reaction Ru(acac)(CO)2* → Ru(CO)2* + acac* on Ru/Si-terminated CsCl-type RuSi(110), acac: acetylacetonate | harmonic transition-state theory on r2SCAN+rVV10//rev-vdW-DF2 (remark: the same calculation in rev-vdW-DF2 missed its lab check on barriers; the saddle is mainly another motion than the bond's breaking) | log10 of the forward rate constant in s⁻¹ at 200 °C -3.6 | log10 of the forward rate constant in s⁻¹ at 300 °C -0.6 | log10 of the forward rate constant in s⁻¹ at 400 °C 1.4 | log10 of the reverse reaction rate per site in s⁻¹ at unit coverages and 300 °C 2.9
reaction SiF* + H* → HF* + Si* on Si-terminated MnP-type RhSi(011) (axes b < a < c) | harmonic transition-state theory on optB88-vdW//rev-vdW-DF2 (remark: the same calculation in rev-vdW-DF2 missed its lab check on barriers) | lg(kf/s⁻¹) at 200 °C, site-normalised, unit coverages -6.6 | lg(kf/s⁻¹) at 300 °C, site-normalised, unit coverages -3.1 | lg(kf/s⁻¹) at 400 °C, site-normalised, unit coverages -0.7 | log10 of the reverse reaction rate per site in s⁻¹ at unit coverages and 300 °C 7.2
bond scission in adsorbed SiH2I yielding SiHI* + H* on the Si/Ti-terminated (131) plane of the C54 polymorph of TiSi2 (Miller indices for a < b < c) | harmonic transition-state theory on RPBE//rev-vdW-DF2 (remark: the barrier may be too low, as DFT didn't follow the whole path) | log10 of the forward rate constant in s⁻¹ at 200 °C 8.1 | log10 of the forward rate constant in s⁻¹ at 300 °C 8.9 | log10 of the forward rate constant in s⁻¹ at 400 °C 9.5 | log10 of the reverse reaction rate per site in s⁻¹ at unit coverages and 300 °C 7.2
reaction Ru(dmbd)(CO)* → Ru(CO)* + dmbd* on Ru(10-15), dmbd: 2,3-dimethylbutadiene | harmonic transition-state theory on optB88-vdW//rev-vdW-DF2 (remark: the same calculation in rev-vdW-DF2 missed its lab check on barriers; the saddle has no imaginary mode on a rigid slab; the barrier may be too low, as DFT didn't follow the whole path) | log10 of the forward rate constant in s⁻¹ at 200 °C 9.0 | log10 of the forward rate constant in s⁻¹ at 300 °C 9.8 | log10 of the forward rate constant in s⁻¹ at 400 °C 10.3 | log10 of the reverse reaction rate per site in s⁻¹ at unit coverages and 300 °C 6.5
reaction Al(Me-amd)(CH3)2* → Al(CH3)2* + Me-amd* on Ni(111), Me-amd: N,N'-dimethylacetamidinate | harmonic transition-state theory on r2SCAN+rVV10//rev-vdW-DF2 (remark: the same calculation in rev-vdW-DF2 missed its lab check on barriers) | log10 of the forward rate constant in s⁻¹ at 200 °C 9.6 | log10 of the forward rate constant in s⁻¹ at 300 °C 10.2 | log10 of the forward rate constant in s⁻¹ at 400 °C 10.7 | log10 of the reverse reaction rate per site in s⁻¹ at unit coverages and 300 °C 10.1 | log10 of the reaction probability per incident gas molecule at 300 °C 0.0
elementary step CNH* + * → CN* + H* on θ-CuAl2(001) with Al termination | harmonic transition-state theory on optB88-vdW//rev-vdW-DF2 (remark: the same calculation in rev-vdW-DF2 missed its lab check on barriers; the surface itself rearranges) | log10 of the forward rate constant in s⁻¹ at 200 °C 5.3 | log10 of the forward rate constant in s⁻¹ at 300 °C 6.8 | log10 of the forward rate constant in s⁻¹ at 400 °C 7.8 | log10 of the reverse reaction rate per site in s⁻¹ at unit coverages and 300 °C 4.7
decomposition of adsorbed Al(N(CH3)2)(Me-amd) to adsorbed Al(Me-amd) and adsorbed N(CH3)2 on the Al/Sc-terminated (111) surface of Al3Sc, Me-amd: N,N'-dimethylacetamidinate | harmonic transition-state theory on r2SCAN+rVV10//rev-vdW-DF2 (remark: the same calculation in rev-vdW-DF2 missed its lab check on barriers) | log10 of the forward rate constant in s⁻¹ at 200 °C 0.2 | log10 of the forward rate constant in s⁻¹ at 300 °C 2.4 | log10 of the forward rate constant in s⁻¹ at 400 °C 3.9 | log10 of the reverse reaction rate per site in s⁻¹ at unit coverages and 300 °C 8.3
CCHCHCHCHC(a) → 2 CHCHC(a) over Ir(111) | harmonic transition-state theory on optB88-vdW//rev-vdW-DF2 (remark: the same calculation in rev-vdW-DF2 missed its lab check on barriers) | log10 of the forward rate constant in s⁻¹ at 200 °C -3.3 | log10 of the forward rate constant in s⁻¹ at 300 °C -0.3 | log10 of the forward rate constant in s⁻¹ at 400 °C 1.8 | log10 of the reverse reaction rate per site in s⁻¹ at unit coverages and 300 °C 3.8
the reaction Ta(N(CH3)2)(NH2)* → Ta(HN(CH3)2)(NH)* on N-terminated ε-TaN(10-11) | harmonic transition-state theory on optB88-vdW//rev-vdW-DF2 (remark: the same calculation in rev-vdW-DF2 missed its lab check on barriers) | log10 of the forward rate constant in s⁻¹ at 200 °C -3.2 | log10 of the forward rate constant in s⁻¹ at 300 °C -0.2 | log10 of the forward rate constant in s⁻¹ at 400 °C 1.9 | log10 of the reverse rate constant in s⁻¹ at 300 °C 2.0
surface reaction CH3NHCH* → CH3NHC* + H* on the Ni-terminated δ-Ni2Si(100) surface (axes b < a < c) | harmonic transition-state theory on r2SCAN+rVV10//rev-vdW-DF2 (remark: the same calculation in rev-vdW-DF2 missed its lab check on barriers) | log10 of the forward rate constant in s⁻¹ at 200 °C 7.0 | log10 of the forward rate constant in s⁻¹ at 300 °C 8.2 | log10 of the forward rate constant in s⁻¹ at 400 °C 9.1 | log10 of the reverse reaction rate per site in s⁻¹ at unit coverages and 300 °C 9.5
bond scission of adsorbed W(OH) that gives WO* and H* on tungsten (110) | harmonic transition-state theory on optB88-vdW//rev-vdW-DF2 (remark: the same calculation in rev-vdW-DF2 missed its lab check on barriers) | log10 of the forward rate constant in s⁻¹ at 200 °C 3.1 | log10 of the forward rate constant in s⁻¹ at 300 °C 4.6 | log10 of the forward rate constant in s⁻¹ at 400 °C 5.7 | log10 of the reverse reaction rate per site in s⁻¹ at unit coverages and 300 °C 0.0
reaction RhO(Cp)* → Rh(Cp)* + O* on Rh(211) | harmonic transition-state theory on rev-vdW-DF2 (remark: this method missed its lab check on barriers; a bond is so stretched that an adsorbate may be little more than its pieces; the barrier may be far too high, as the path may not begin at the reactant's lowest pose) | log10 of the forward rate constant in s⁻¹ at 200 °C 7.1 | log10 of the forward rate constant in s⁻¹ at 300 °C 8.2 | log10 of the forward rate constant in s⁻¹ at 400 °C 8.9